With PBE0@PBE, we obtain for the (100) ZnLiKS2 surface (I-4m2) (3.9 Å film) an ionisation energy of 5.97 eV.

Calculations on the (010) NbVO4 surface (P2_1/c) (4.7 Å film) with GGA-PBEsol yield a mean NN distance of 1.851 Å, a film thickness t from the outermost nuclear positions of 4.456 Å and a closest atom–atom distance of 1.833 Å.